First-principles data

## Zr3Si2GeN8 (space group No. 8), under 10 GPa pressure
LAK results
hole eff. mass (directional harmonic avg.): 0.833 m0

## magnesium copper tungsten nitride (MgCu2WN4) (space group No. 121)
DFT-PBEsol results
average volume per atom: 11.8 Å3/atom

## FePt2Ni (space group P4/mmm), +1% uniaxial strain along [100], other dimensions held
DFT-PBEsol results
mean nearest-neighbor separation: 2.632 Å
minimum first-shell distance around Fe: 2.632 Å
maximum first-shell bond length around iron: 2.708 Å

## intermetallic EuHg (space group No. 221), starting from the orthorhombic Pnma phase
hybrid DFT (HSE06) results
remark: doubtful: it includes the strain energy of another functional's geometry
energy relative to the CsCl-type phase: 5.63 meV/atom

## SrRh4P3 (space group P4/mmm), +3.6% shear strain between [110] and [001]
PBEsol+DMFT results
calculated band gap: 0.00 eV

## hafnium titanium oxide (HfTi7O16) (space group No. 1), uniaxial strain ε = +1% along [001]
GW (G0W0@r2SCAN) results
calculated band gap: 3.90 eV

## Cd5HgS5Se (space group No. 8)
DFT (r2SCAN) results
CBM effective mass: 0.12 m0

## intermetallic TaPt6Pb (space group No. 38)
PET-OMat-S (machine-learned potential) results
average volume per atom: 16.9 Å3/atom

## AgAl6Sn (space group P4/mmm)
PET-MAD-S 1.6 (machine-learned potential) results
average volume per atom: 17.3 Å3/atom

## titanium gallium sulfide (Ti4GaS8) (space group No. 216)
PET-OMat-S (machine-learned potential) results
B_0: 60 GPa

## Fe2Co (space group P-3m1), +2.4% biaxial strain in the (0001) plane
WC results
magnetic moment: 2.29 μB per atom

## intermetallic Ti5MoCo4 (space group No. 123), biaxially strained by +2.25% in the (001) plane
DFT (r2SCAN) results
average volume per atom: 13.9 Å3/atom

## ZrTe2 (zirconium ditelluride) (space group No. 186), uniaxial strain ε = +2.4% along [11-20]
r2SCAN+D3(BJ) results
average volume per atom: 31.9 Å3/atom

## Ag2GaBiGeO6 (space group No. 5)
LAK results
remark: doubtful: it includes the strain energy of another functional's geometry
formation energy per atom: -1.29 eV atom⁻¹

## intermetallic PtAu4Cu3 (space group No. 47)
DFT-PBEsol results
mean density of states in a window of roughly ±0.2 eV centred on E_F: 0.330 states/eV per atom
Voigt–Reuss–Hill shear modulus: 42.76 GPa
aggregate Young's modulus Y (VRH): 119.0 GPa
VRH Poisson's ratio: 0.392
v_L (polycrystal): 3.814 km s⁻¹
S-wave velocity of the polycrystalline material: 1.609 km s⁻¹

## intermetallic Ag9Zn (space group No. 47)
DFT-PBEsol results
formation energy per atom: -0.01 eV atom⁻¹

## ZnHgAs2P2 (space group No. 5), ordering with C2 symmetry, 50% of pairs unlike
WC results
remark: doubtful: it includes the strain energy of another functional's geometry
formation energy per atom: -0.06 eV atom⁻¹

## intermetallic ScNbMnFe (space group No. 215)
DFT (r2SCAN) results
magnetic moment: 0.48 μB per atom

## GaAl2B2P5 (space group No. 160)
GW (G0W0@r2SCAN) results
calculated band gap: 1.59 eV

## TiMoAs2 (space group Pmc21), -2% uniaxial strain along [001]
WC results
mean density of states in a window of roughly ±0.2 eV centred on E_F: 0.440 states/eV per atom

## BSb (boron antimonide) (space group No. 136), shear strain of +1.2% between the [110] and [001] directions
DFT-PBEsol results
CBM effective mass: 0.36 m0

## SrTaNiAs2 (space group I-4m2)
DFT (LDA) results
average volume per atom: 19.4 Å3/atom

## CsScH2P2O8 (space group P21/c), +4.5% uniaxial strain along [100]
DFT (r2SCAN) results
ε(0): 8.6

## strontium cadmium oxide (Sr2CdO3) (space group No. 139)
vdW-DF-C09 results
CBM effective mass: 0.31 m0